Relaxed structures from a DFT study of these cases:
- dicarbonyl(cyclopentadienyl)cobalt adsorbed on TiN(111), with a full layer of O in the places of the next N, and H on one O in three
- the reaction O-H* + CoCp(CO)2 → O-Co(CO)2* + CpH (CoCp(CO)2 = dicarbonyl(cyclopentadienyl)cobalt) on TiN(111), with a full layer of O in the places of the next N, and H on one O in three
- the reaction CoCp(CO)2 → Co(C5H5)(CO)* + CO (CoCp(CO)2 = dicarbonyl(cyclopentadienyl)cobalt) on TiN(111), with a full layer of O in the places of the next N, and H on one O in three

They can include metastable forms and reference structures, such as a clean host or a free molecule. Learned potentials proposed many of the starting structures, and made any amorphous part.

A slab (C7CoH9N36O26Ti48), relaxed in r2SCAN+rVV10 with the first 48 atoms held:
127
Lattice="10.3475 0 0 -5.1737 8.9612 0 0 0 30" pbc="T T F"
O 1.725 0 6
O 6.898 0 6
O -0.862 1.494 6
O 4.312 1.494 6
O 1.725 2.987 6
O 6.898 2.987 6
O -0.862 4.481 6
O 4.312 4.481 6
O -3.449 5.974 6
O 1.725 5.974 6
O -0.862 7.468 6
O 4.312 7.468 6
Ti 3.449 0 6.95
Ti 8.623 0 6.95
Ti 0.862 1.494 6.95
Ti 6.036 1.494 6.95
Ti -1.725 2.987 6.95
Ti 3.449 2.987 6.95
Ti 0.862 4.481 6.95
Ti 6.036 4.481 6.95
Ti -1.725 5.974 6.95
Ti 3.449 5.974 6.95
Ti -4.312 7.468 6.95
Ti 0.862 7.468 6.95
N 0 0 8.17
N 5.174 0 8.17
N 2.587 1.494 8.17
N 7.761 1.494 8.17
N 0 2.987 8.17
N 5.174 2.987 8.17
N -2.587 4.481 8.17
N 2.587 4.481 8.17
N 0 5.974 8.17
N 5.174 5.974 8.17
N -2.587 7.468 8.17
N 2.587 7.468 8.17
Ti 1.725 0 9.389
Ti 6.898 0 9.389
Ti -0.862 1.494 9.389
Ti 4.312 1.494 9.389
Ti 1.725 2.987 9.389
Ti 6.898 2.987 9.389
Ti -0.862 4.481 9.389
Ti 4.312 4.481 9.389
Ti -3.449 5.974 9.389
Ti 1.725 5.974 9.389
Ti -0.862 7.468 9.389
Ti 4.312 7.468 9.389
N 0.861 1.496 10.613
N 6.034 1.497 10.613
N -1.72 2.985 10.611
N 3.453 2.986 10.613
N 0.86 4.475 10.611
N 6.033 4.475 10.612
N -1.727 5.977 10.61
N 3.445 5.978 10.612
N -4.308 7.468 10.612
N 0.866 7.469 10.612
N -1.726 8.958 10.612
N 3.447 8.958 10.613
Ti 5.175 0.001 11.835
Ti 2.586 1.492 11.838
Ti 7.759 1.493 11.838
Ti 2.586 4.478 11.833
Ti 7.76 4.475 11.826
Ti 0 5.973 11.828
Ti 5.17 5.974 11.828
Ti -2.586 7.469 11.848
Ti -5.173 8.96 11.836
Ti 0.001 2.986 11.853
Ti 5.173 2.986 11.853
Ti 2.587 7.47 11.851
N -0.856 1.503 13.071
N 4.317 1.501 13.074
N 1.713 2.985 13.07
N 6.886 2.984 13.068
N -0.855 4.466 13.061
N 4.315 4.467 13.065
N -3.446 5.981 13.056
N 1.731 5.984 13.065
N -0.873 7.468 13.061
N 4.297 7.467 13.067
N -3.444 8.951 13.068
N 1.73 8.952 13.071
Ti 0.902 4.548 14.247
Ti 6.077 4.547 14.241
Ti -1.685 5.905 14.231
Ti 3.494 5.902 14.247
Ti 0.778 7.465 14.245
Ti 5.959 7.466 14.244
Ti 3.483 0.062 14.252
Ti 8.663 0.07 14.251
Ti 0.901 1.424 14.255
Ti 6.074 1.423 14.259
Ti 3.367 2.984 14.257
Ti 8.542 2.988 14.251
O 2.587 1.485 15.279
O 7.761 1.493 15.273
O -2.589 4.484 15.266
O 2.585 4.483 15.268
O -0.005 5.975 15.261
O 5.175 5.975 15.262
O -2.589 7.442 15.347
O -5.171 8.955 15.279
O -0.004 8.955 15.28
O -0.002 2.995 15.381
O 5.174 2.996 15.382
O 2.585 7.463 15.38
H -0.023 3.088 16.341
H 5.193 3.094 16.342
H -2.589 7.275 16.314
H 2.585 7.448 16.342
H -3.855 8.898 17.407
H -1.162 8.841 17.451
O -0.579 4.584 17.92
O 5.764 4.61 17.932
C -1.359 5.408 18.112
C 6.554 5.424 18.122
C -3.233 8.549 18.221
C -1.824 8.521 18.244
Co -2.567 6.569 18.495
C -3.698 7.991 19.462
C -1.42 7.95 19.503
H 5.613 7.853 19.731
H -0.4 7.776 19.807
C -2.578 7.664 20.272
H -2.603 7.238 21.261

A slab (C7CoH9N36O26Ti48), relaxed in r2SCAN+rVV10 with the first 48 atoms held:
127
Lattice="10.3475 0 0 -5.1737 8.9612 0 0 0 30" pbc="T T F"
O 1.725 0 6
O 6.898 0 6
O -0.862 1.494 6
O 4.312 1.494 6
O 1.725 2.987 6
O 6.898 2.987 6
O -0.862 4.481 6
O 4.312 4.481 6
O -3.449 5.974 6
O 1.725 5.974 6
O -0.862 7.468 6
O 4.312 7.468 6
Ti 3.449 0 6.95
Ti 8.623 0 6.95
Ti 0.862 1.494 6.95
Ti 6.036 1.494 6.95
Ti -1.725 2.987 6.95
Ti 3.449 2.987 6.95
Ti 0.862 4.481 6.95
Ti 6.036 4.481 6.95
Ti -1.725 5.974 6.95
Ti 3.449 5.974 6.95
Ti -4.312 7.468 6.95
Ti 0.862 7.468 6.95
N 0 0 8.17
N 5.174 0 8.17
N 2.587 1.494 8.17
N 7.761 1.494 8.17
N 0 2.987 8.17
N 5.174 2.987 8.17
N -2.587 4.481 8.17
N 2.587 4.481 8.17
N 0 5.974 8.17
N 5.174 5.974 8.17
N -2.587 7.468 8.17
N 2.587 7.468 8.17
Ti 1.725 0 9.389
Ti 6.898 0 9.389
Ti -0.862 1.494 9.389
Ti 4.312 1.494 9.389
Ti 1.725 2.987 9.389
Ti 6.898 2.987 9.389
Ti -0.862 4.481 9.389
Ti 4.312 4.481 9.389
Ti -3.449 5.974 9.389
Ti 1.725 5.974 9.389
Ti -0.862 7.468 9.389
Ti 4.312 7.468 9.389
N 0.86 1.496 10.614
N 6.035 1.495 10.613
N -1.721 2.985 10.612
N 3.453 2.986 10.611
N 0.858 4.476 10.612
N 6.033 4.477 10.61
N -1.727 5.979 10.612
N 3.446 5.978 10.612
N -4.306 7.469 10.612
N 0.866 7.468 10.614
N -1.726 8.958 10.613
N 3.447 8.957 10.613
Ti 2.586 1.492 11.836
Ti 7.761 1.489 11.836
Ti 5.174 2.986 11.848
Ti -2.586 4.478 11.828
Ti 2.584 4.478 11.828
Ti -0.002 5.974 11.834
Ti 5.172 5.976 11.826
Ti -5.174 8.959 11.838
Ti 0.001 8.959 11.838
Ti 0 2.986 11.851
Ti -2.586 7.47 11.853
Ti 2.586 7.468 11.853
N -0.858 1.5 13.071
N 4.316 1.5 13.068
N 1.71 2.985 13.067
N 6.887 2.984 13.061
N -0.856 4.468 13.066
N 4.315 4.471 13.056
N -3.442 5.986 13.061
N 1.728 5.984 13.066
N -0.874 7.467 13.071
N 4.299 7.469 13.068
N -3.442 8.949 13.071
N 1.73 8.95 13.074
Ti 3.373 2.986 14.243
Ti 8.538 2.987 14.246
Ti 0.907 4.549 14.25
Ti 6.075 4.547 14.231
Ti -1.684 5.903 14.247
Ti 3.49 5.905 14.239
Ti 3.488 0.066 14.257
Ti 8.659 0.068 14.261
Ti 0.902 1.419 14.25
Ti 6.071 1.429 14.251
Ti 0.78 7.468 14.257
Ti 5.954 7.464 14.251
O 5.173 0.004 15.279
O 2.59 1.495 15.28
O 7.757 1.495 15.282
O 5.172 3.01 15.347
O 2.589 4.475 15.263
O 7.754 4.476 15.261
O -0.001 5.968 15.268
O 5.173 5.966 15.266
O 5.174 8.957 15.273
O -0.002 2.987 15.381
O -2.589 7.456 15.381
O 2.587 7.454 15.383
H -0.007 2.999 16.342
H 5.169 3.174 16.315
H -2.612 7.361 16.341
H 2.608 7.353 16.342
H 3.829 1.57 17.41
H 6.522 1.578 17.439
O 3.148 5.839 17.938
O -3.205 5.857 17.933
C 3.935 5.021 18.13
C 6.366 5.03 18.123
C 4.461 1.902 18.223
C 5.87 1.908 18.237
Co 5.155 3.871 18.502
C 4.012 2.459 19.471
C 6.291 2.468 19.493
H 2.981 2.612 19.749
H 7.317 2.626 19.79
C 5.143 2.766 20.274
H 5.132 3.189 21.265

A slab (C7CoH9N36O26Ti48), relaxed in r2SCAN+rVV10 with the first 48 atoms held:
127
Lattice="10.3475 0 0 -5.1737 8.9612 0 0 0 30" pbc="T T F"
O 1.725 0 6
O 6.898 0 6
O -0.862 1.494 6
O 4.312 1.494 6
O 1.725 2.987 6
O 6.898 2.987 6
O -0.862 4.481 6
O 4.312 4.481 6
O -3.449 5.974 6
O 1.725 5.974 6
O -0.862 7.468 6
O 4.312 7.468 6
Ti 3.449 0 6.95
Ti 8.623 0 6.95
Ti 0.862 1.494 6.95
Ti 6.036 1.494 6.95
Ti -1.725 2.987 6.95
Ti 3.449 2.987 6.95
Ti 0.862 4.481 6.95
Ti 6.036 4.481 6.95
Ti -1.725 5.974 6.95
Ti 3.449 5.974 6.95
Ti -4.312 7.468 6.95
Ti 0.862 7.468 6.95
N 0 0 8.17
N 5.174 0 8.17
N 2.587 1.494 8.17
N 7.761 1.494 8.17
N 0 2.987 8.17
N 5.174 2.987 8.17
N -2.587 4.481 8.17
N 2.587 4.481 8.17
N 0 5.974 8.17
N 5.174 5.974 8.17
N -2.587 7.468 8.17
N 2.587 7.468 8.17
Ti 1.725 0 9.389
Ti 6.898 0 9.389
Ti -0.862 1.494 9.389
Ti 4.312 1.494 9.389
Ti 1.725 2.987 9.389
Ti 6.898 2.987 9.389
Ti -0.862 4.481 9.389
Ti 4.312 4.481 9.389
Ti -3.449 5.974 9.389
Ti 1.725 5.974 9.389
Ti -0.862 7.468 9.389
Ti 4.312 7.468 9.389
N 0.861 1.497 10.612
N 6.033 1.496 10.613
N -1.719 2.985 10.612
N 3.453 2.987 10.614
N 0.86 4.477 10.613
N 6.033 4.475 10.611
N -1.726 5.977 10.611
N 3.445 5.977 10.612
N -4.307 7.467 10.61
N 0.865 7.468 10.613
N -1.726 8.959 10.612
N 3.446 8.957 10.611
Ti 5.173 0 11.838
Ti 2.587 1.495 11.836
Ti 7.759 1.491 11.833
Ti -2.585 4.477 11.828
Ti 2.587 4.479 11.838
Ti -0.001 5.974 11.835
Ti 5.169 5.972 11.827
Ti -2.586 7.469 11.848
Ti -5.174 8.96 11.829
Ti 0.002 2.988 11.851
Ti 5.174 2.986 11.853
Ti 2.586 7.467 11.853
N -0.857 1.503 13.065
N 4.316 1.502 13.074
N 1.714 2.987 13.072
N 6.885 2.983 13.066
N -0.855 4.468 13.066
N 4.315 4.468 13.068
N -3.445 5.98 13.056
N 1.73 5.984 13.071
N -0.873 7.467 13.067
N 4.295 7.466 13.062
N -3.443 8.952 13.061
N 1.729 8.95 13.07
Ti 8.662 0.068 14.248
Ti 0.902 1.419 14.246
Ti 8.539 2.989 14.246
Ti 6.073 4.549 14.241
Ti -1.687 5.907 14.243
Ti 5.957 7.467 14.231
Ti 3.485 0.06 14.252
Ti 6.075 1.42 14.258
Ti 3.369 2.984 14.259
Ti 0.904 4.551 14.252
Ti 3.491 5.904 14.252
Ti 0.783 7.467 14.254
O 2.583 1.488 15.281
O 7.763 1.493 15.268
O -2.587 4.482 15.261
O 2.586 4.481 15.273
O -0.007 5.974 15.279
O 5.178 5.974 15.267
O -2.607 7.453 15.346
O -5.17 8.958 15.261
O -0.007 8.957 15.279
O -0.003 2.984 15.38
O 5.182 2.992 15.383
O 2.594 7.47 15.381
H -0.017 2.975 16.342
H 5.257 3.056 16.343
H -2.748 7.365 16.313
H 2.683 7.496 16.341
H -0.711 7.158 17.375
H 3.012 0.462 17.484
O 6.301 4.299 17.941
O 4.274 7.746 17.916
C 6.613 5.39 18.128
C 5.378 7.486 18.108
C -1.323 7.489 18.202
C -2.079 8.677 18.263
Co -3.359 7.026 18.496
C -1.541 6.774 19.43
C -2.755 8.7 19.535
H -1.118 5.812 19.671
H 1.746 0.514 19.868
C -2.39 7.545 20.271
H -2.726 7.279 21.26

A slab (C7CoH9N36O26Ti48), relaxed in r2SCAN+rVV10 with the first 48 atoms held:
127
Lattice="10.3475 0 0 -5.1737 8.9612 0 0 0 30" pbc="T T F"
O 1.725 0 6
O 6.898 0 6
O -0.862 1.494 6
O 4.312 1.494 6
O 1.725 2.987 6
O 6.898 2.987 6
O -0.862 4.481 6
O 4.312 4.481 6
O -3.449 5.974 6
O 1.725 5.974 6
O -0.862 7.468 6
O 4.312 7.468 6
Ti 3.449 0 6.95
Ti 8.623 0 6.95
Ti 0.862 1.494 6.95
Ti 6.036 1.494 6.95
Ti -1.725 2.987 6.95
Ti 3.449 2.987 6.95
Ti 0.862 4.481 6.95
Ti 6.036 4.481 6.95
Ti -1.725 5.974 6.95
Ti 3.449 5.974 6.95
Ti -4.312 7.468 6.95
Ti 0.862 7.468 6.95
N 0 0 8.17
N 5.174 0 8.17
N 2.587 1.494 8.17
N 7.761 1.494 8.17
N 0 2.987 8.17
N 5.174 2.987 8.17
N -2.587 4.481 8.17
N 2.587 4.481 8.17
N 0 5.974 8.17
N 5.174 5.974 8.17
N -2.587 7.468 8.17
N 2.587 7.468 8.17
Ti 1.725 0 9.389
Ti 6.898 0 9.389
Ti -0.862 1.494 9.389
Ti 4.312 1.494 9.389
Ti 1.725 2.987 9.389
Ti 6.898 2.987 9.389
Ti -0.862 4.481 9.389
Ti 4.312 4.481 9.389
Ti -3.449 5.974 9.389
Ti 1.725 5.974 9.389
Ti -0.862 7.468 9.389
Ti 4.312 7.468 9.389
N 0.86 1.497 10.612
N 6.034 1.497 10.613
N -1.72 2.986 10.612
N 3.454 2.987 10.613
N 0.86 4.476 10.612
N 6.034 4.476 10.612
N -1.727 5.977 10.612
N 3.446 5.977 10.612
N -4.307 7.467 10.612
N 0.866 7.467 10.612
N -1.727 8.957 10.612
N 3.446 8.957 10.612
Ti 2.586 1.493 11.833
Ti 7.759 1.493 11.833
Ti 2.586 4.479 11.834
Ti 7.761 4.477 11.832
Ti -0.001 5.972 11.833
Ti 5.171 5.972 11.831
Ti 0 8.96 11.833
Ti 5.172 8.959 11.832
Ti 0.001 2.987 11.852
Ti 5.174 2.987 11.852
Ti -2.586 7.468 11.851
Ti 2.587 7.468 11.851
N -0.857 1.502 13.067
N 4.316 1.502 13.068
N 1.712 2.986 13.067
N 6.885 2.987 13.067
N -0.856 4.468 13.067
N 4.317 4.469 13.067
N -3.445 5.981 13.063
N 1.73 5.983 13.067
N -0.875 7.467 13.066
N 4.296 7.467 13.066
N 1.731 8.949 13.067
N -3.443 8.95 13.065
Ti 8.663 0.069 14.249
Ti 0.903 1.419 14.249
Ti 6.078 1.423 14.247
Ti 3.366 2.986 14.248
Ti 8.54 2.987 14.248
Ti 0.903 4.548 14.249
Ti -1.685 5.904 14.247
Ti 3.491 5.902 14.248
Ti 0.778 7.466 14.248
Ti 5.954 7.467 14.244
Ti 3.488 0.067 14.255
Ti 6.077 4.552 14.25
O 5.176 -0.001 15.268
O 2.586 1.492 15.272
O 7.76 1.491 15.271
O 2.585 4.479 15.271
O 7.759 4.48 15.272
O 0 5.971 15.27
O 5.174 5.973 15.27
O -2.593 7.464 15.345
O 5.173 8.958 15.27
O -0.001 2.984 15.382
O 5.173 2.986 15.381
O 2.586 7.466 15.382
H -0.006 2.975 16.344
H 5.168 2.991 16.344
H -2.635 7.424 16.313
H 2.596 7.464 16.344
H -0.326 6.19 18.069
H -0.224 8.881 18.102
H -2.905 5.422 18.237
C -1.17 6.853 18.178
C -1.112 8.278 18.196
C -2.546 6.438 18.265
H 2.433 0.816 18.444
C -3.326 7.607 18.397
C -2.435 8.745 18.367
H -4.398 7.652 18.505
Co -1.951 7.51 19.953
C -0.975 6.574 21.008
C -2.706 8.334 21.259
O -0.315 5.943 21.705
O -3.212 8.888 22.128

A slab (C7CoH9N36O26Ti48), relaxed in r2SCAN+rVV10 with the first 48 atoms held:
127
Lattice="10.3475 0 0 -5.1737 8.9612 0 0 0 30" pbc="T T F"
O 1.725 0 6
O 6.898 0 6
O -0.862 1.494 6
O 4.312 1.494 6
O 1.725 2.987 6
O 6.898 2.987 6
O -0.862 4.481 6
O 4.312 4.481 6
O -3.449 5.974 6
O 1.725 5.974 6
O -0.862 7.468 6
O 4.312 7.468 6
Ti 3.449 0 6.95
Ti 8.623 0 6.95
Ti 0.862 1.494 6.95
Ti 6.036 1.494 6.95
Ti -1.725 2.987 6.95
Ti 3.449 2.987 6.95
Ti 0.862 4.481 6.95
Ti 6.036 4.481 6.95
Ti -1.725 5.974 6.95
Ti 3.449 5.974 6.95
Ti -4.312 7.468 6.95
Ti 0.862 7.468 6.95
N 0 0 8.17
N 5.174 0 8.17
N 2.587 1.494 8.17
N 7.761 1.494 8.17
N 0 2.987 8.17
N 5.174 2.987 8.17
N -2.587 4.481 8.17
N 2.587 4.481 8.17
N 0 5.974 8.17
N 5.174 5.974 8.17
N -2.587 7.468 8.17
N 2.587 7.468 8.17
Ti 1.725 0 9.389
Ti 6.898 0 9.389
Ti -0.862 1.494 9.389
Ti 4.312 1.494 9.389
Ti 1.725 2.987 9.389
Ti 6.898 2.987 9.389
Ti -0.862 4.481 9.389
Ti 4.312 4.481 9.389
Ti -3.449 5.974 9.389
Ti 1.725 5.974 9.389
Ti -0.862 7.468 9.389
Ti 4.312 7.468 9.389
N 0.86 1.496 10.613
N 6.035 1.495 10.613
N -1.721 2.985 10.612
N 3.453 2.986 10.611
N 0.858 4.476 10.612
N 6.033 4.477 10.61
N -1.727 5.979 10.612
N 3.446 5.978 10.612
N -4.306 7.469 10.612
N 0.866 7.468 10.613
N -1.726 8.957 10.613
N 3.448 8.957 10.613
Ti 2.586 1.492 11.836
Ti 7.761 1.49 11.835
Ti 5.174 2.986 11.848
Ti -2.586 4.478 11.828
Ti 2.584 4.478 11.828
Ti -0.002 5.974 11.833
Ti 5.172 5.976 11.826
Ti -5.173 8.959 11.838
Ti 0.001 8.959 11.838
Ti 0 2.986 11.851
Ti -2.586 7.47 11.853
Ti 2.586 7.468 11.853
N -0.858 1.5 13.071
N 4.315 1.5 13.067
N 1.71 2.985 13.067
N 6.887 2.984 13.061
N -0.856 4.468 13.065
N 4.315 4.47 13.056
N -3.443 5.986 13.061
N 1.728 5.984 13.066
N -0.874 7.467 13.071
N 4.299 7.469 13.068
N -3.442 8.948 13.071
N 1.73 8.95 13.074
Ti 6.07 1.429 14.249
Ti 3.372 2.986 14.244
Ti 8.539 2.987 14.245
Ti 0.906 4.549 14.249
Ti 6.074 4.546 14.233
Ti -1.684 5.903 14.246
Ti 3.49 5.905 14.24
Ti 3.488 0.066 14.258
Ti 8.66 0.068 14.26
Ti 0.902 1.419 14.25
Ti 0.78 7.468 14.257
Ti 5.955 7.464 14.252
O 5.174 0.004 15.279
O 2.59 1.495 15.279
O 7.757 1.495 15.28
O 5.171 3.008 15.347
O 2.588 4.475 15.262
O 7.755 4.475 15.26
O -0.001 5.968 15.268
O 5.173 5.966 15.266
O 5.173 8.957 15.273
O -0.002 2.987 15.38
O -2.589 7.456 15.381
O 2.587 7.455 15.383
H -0.003 2.999 16.342
H 5.175 3.171 16.315
H -2.608 7.359 16.341
H 2.608 7.356 16.342
H 3.869 1.56 17.435
H 6.562 1.576 17.413
O 3.193 5.822 17.925
O -3.152 5.856 17.923
C 3.984 5.009 18.119
C 6.418 5.03 18.116
C 4.516 1.897 18.234
C 5.924 1.904 18.222
Co 5.211 3.867 18.494
C 4.088 2.457 19.489
C 6.367 2.469 19.469
H 7.398 2.63 19.746
H 3.062 2.608 19.786
C 5.233 2.769 20.269
H 5.24 3.193 21.26

A slab (C7CoH9N36O26Ti48), relaxed in r2SCAN+rVV10 with the first 48 atoms held:
127
Lattice="10.3475 0 0 -5.1737 8.9612 0 0 0 30" pbc="T T F"
O 1.725 0 6
O 6.898 0 6
O -0.862 1.494 6
O 4.312 1.494 6
O 1.725 2.987 6
O 6.898 2.987 6
O -0.862 4.481 6
O 4.312 4.481 6
O -3.449 5.974 6
O 1.725 5.974 6
O -0.862 7.468 6
O 4.312 7.468 6
Ti 3.449 0 6.95
Ti 8.623 0 6.95
Ti 0.862 1.494 6.95
Ti 6.036 1.494 6.95
Ti -1.725 2.987 6.95
Ti 3.449 2.987 6.95
Ti 0.862 4.481 6.95
Ti 6.036 4.481 6.95
Ti -1.725 5.974 6.95
Ti 3.449 5.974 6.95
Ti -4.312 7.468 6.95
Ti 0.862 7.468 6.95
N 0 0 8.17
N 5.174 0 8.17
N 2.587 1.494 8.17
N 7.761 1.494 8.17
N 0 2.987 8.17
N 5.174 2.987 8.17
N -2.587 4.481 8.17
N 2.587 4.481 8.17
N 0 5.974 8.17
N 5.174 5.974 8.17
N -2.587 7.468 8.17
N 2.587 7.468 8.17
Ti 1.725 0 9.389
Ti 6.898 0 9.389
Ti -0.862 1.494 9.389
Ti 4.312 1.494 9.389
Ti 1.725 2.987 9.389
Ti 6.898 2.987 9.389
Ti -0.862 4.481 9.389
Ti 4.312 4.481 9.389
Ti -3.449 5.974 9.389
Ti 1.725 5.974 9.389
Ti -0.862 7.468 9.389
Ti 4.312 7.468 9.389
N 0.86 1.496 10.613
N 6.034 1.498 10.612
N -1.721 2.987 10.613
N 3.454 2.986 10.612
N 0.86 4.475 10.611
N 6.034 4.477 10.613
N -1.728 5.977 10.612
N 3.448 5.978 10.612
N -4.308 7.468 10.613
N 0.867 7.467 10.611
N -1.727 8.956 10.611
N 3.447 8.958 10.613
Ti 0 -0.001 11.836
Ti 5.175 0 11.83
Ti 2.586 1.491 11.832
Ti 7.759 1.495 11.834
Ti 2.588 4.478 11.83
Ti 7.76 4.479 11.836
Ti -0.001 5.972 11.827
Ti 5.172 5.974 11.835
Ti 2.587 7.468 11.848
Ti 0 2.987 11.851
Ti 5.174 2.987 11.852
Ti -2.588 7.467 11.851
N -0.858 1.504 13.069
N 4.317 1.503 13.066
N 1.712 2.984 13.065
N 6.887 2.986 13.071
N -0.858 4.468 13.066
N 4.317 4.468 13.067
N -3.444 5.983 13.069
N 1.73 5.983 13.061
N -0.876 7.466 13.062
N 4.301 7.465 13.067
N 1.729 8.95 13.064
N -3.444 8.95 13.068
Ti 3.486 0.069 14.248
Ti 8.661 0.064 14.242
Ti 6.074 1.421 14.247
Ti 3.365 2.987 14.249
Ti 0.9 4.548 14.243
Ti 3.486 5.901 14.244
Ti 0.777 7.467 14.241
Ti 0.9 1.422 14.255
Ti 8.543 2.984 14.258
Ti 6.076 4.549 14.252
Ti -1.685 5.902 14.25
Ti 5.959 7.466 14.253
O 2.586 1.491 15.271
O 7.759 1.487 15.278
O 2.584 4.479 15.265
O 7.759 4.48 15.271
O 0.001 5.973 15.262
O 5.168 5.974 15.278
O -0.001 8.957 15.264
O 5.168 8.958 15.265
O 0.005 2.994 15.374
O 5.17 2.983 15.382
O -2.576 7.465 15.372
O 2.572 7.459 15.376
H 5.154 2.972 16.344
H 0.092 3.057 16.335
H 2.508 7.424 16.338
H -2.48 7.506 16.333
H 8.333 0.427 17.313
H 4.525 7.04 17.258
C 4.288 7.638 18.128
O 0.873 2.949 18.207
O -2.165 8.263 18.203
C 3.581 8.857 18.157
C 0.693 1.842 18.482
C -3.219 8.649 18.48
Co 0.36 0.199 18.807
C 8.781 0.382 19.513
C 4.751 7.375 19.466
H 8.344 1.31 19.847
H 5.348 6.525 19.76
C 4.299 8.41 20.327
H 4.48 8.49 21.386

A slab (C7CoH9N36O26Ti48, net moment 1 μB), relaxed in r2SCAN+rVV10 with the first 48 atoms held:
127
Lattice="10.3475 0 0 -5.1737 8.9612 0 0 0 30" pbc="T T F"
O 1.725 0 6
O 6.898 0 6
O -0.862 1.494 6
O 4.311 1.494 6
O 1.725 2.987 6
O 6.898 2.987 6
O -0.862 4.481 6
O 4.311 4.481 6
O -3.449 5.974 6
O 1.725 5.974 6
O -0.862 7.468 6
O 4.312 7.468 6
Ti 3.449 0 6.95
Ti 8.623 0 6.95
Ti 0.862 1.494 6.95
Ti 6.036 1.494 6.95
Ti -1.725 2.987 6.95
Ti 3.449 2.987 6.95
Ti 0.862 4.481 6.95
Ti 6.036 4.481 6.95
Ti -1.725 5.974 6.95
Ti 3.449 5.974 6.95
Ti -4.311 7.468 6.95
Ti 0.862 7.468 6.95
N 0 0 8.169
N 5.174 0 8.169
N 2.587 1.494 8.169
N 7.761 1.494 8.169
N 0 2.987 8.169
N 5.174 2.987 8.169
N -2.587 4.481 8.169
N 2.587 4.481 8.169
N 0 5.974 8.169
N 5.174 5.974 8.169
N -2.587 7.468 8.169
N 2.587 7.468 8.169
Ti 1.725 0 9.389
Ti 6.898 0 9.389
Ti -0.862 1.494 9.389
Ti 4.311 1.494 9.389
Ti 1.725 2.987 9.389
Ti 6.898 2.987 9.389
Ti -0.862 4.481 9.389
Ti 4.311 4.481 9.389
Ti -3.449 5.974 9.389
Ti 1.725 5.974 9.389
Ti -0.862 7.468 9.389
Ti 4.312 7.468 9.389
N 0.86 1.499 10.611
N 6.037 1.492 10.611
N -1.719 2.989 10.611
N 3.455 2.985 10.612
N 0.863 4.482 10.612
N 6.035 4.475 10.611
N -1.729 5.978 10.612
N 3.448 5.975 10.61
N 0.864 7.467 10.611
N 6.034 7.467 10.611
N -1.729 8.957 10.612
N 3.448 8.959 10.611
Ti 0.006 0.005 11.827
Ti 5.167 -0.001 11.827
Ti 2.585 1.494 11.84
Ti 7.764 1.501 11.825
Ti 0.006 2.997 11.842
Ti 5.181 2.976 11.84
Ti -2.586 4.48 11.838
Ti 2.591 4.471 11.824
Ti -0.011 5.973 11.824
Ti 5.177 5.967 11.826
Ti -2.602 7.468 11.84
Ti 2.585 7.466 11.842
N 4.317 1.506 13.064
N 9.483 1.49 13.069
N 1.708 2.984 13.064
N 6.882 2.987 13.063
N -0.857 4.465 13.064
N 4.306 4.484 13.068
N -3.441 5.986 13.063
N 1.727 5.98 13.059
N -0.856 7.466 13.069
N 4.305 7.465 13.058
N -3.44 8.946 13.065
N 1.725 8.952 13.059
Ti 3.486 0.063 14.246
Ti 0.897 1.42 14.244
Ti 6.071 1.43 14.248
Ti 3.371 2.988 14.246
Ti 8.54 2.983 14.244
Ti 0.9 4.544 14.239
Ti 6.07 4.545 14.242
Ti -1.686 5.908 14.244
Ti 5.966 7.466 14.25
Ti 8.624 0.011 14.299
Ti 3.455 5.963 14.316
Ti 0.854 7.468 14.329
O 2.585 7.463 15.241
O 2.584 1.492 15.257
O 7.765 1.49 15.258
O 2.59 4.482 15.262
O 7.758 4.48 15.257
O 0 5.977 15.258
O 5.166 5.968 15.262
O -0.003 8.952 15.257
O 5.166 8.96 15.264
O -0.003 2.986 15.377
O 5.171 2.985 15.359
O -2.58 7.465 15.37
H -0.008 2.992 16.34
H 5.16 3.056 16.326
H -2.519 7.449 16.338
H 4.009 7.83 17.061
O 5.087 3.798 18.032
H 2.635 5.813 18.142
C 3.916 7.586 18.106
O -2.412 7.241 18.237
C 5.168 4.846 18.509
C 2.808 6.74 18.688
C -3.397 6.913 18.749
H 1.849 7.289 18.715
H 0.007 0.202 19.031
C 4.53 8.309 19.142
Co 5.332 6.424 19.219
C 3.384 6.558 20.083
C 4.201 7.664 20.384
H 2.972 5.893 20.829
H 4.571 7.944 21.36
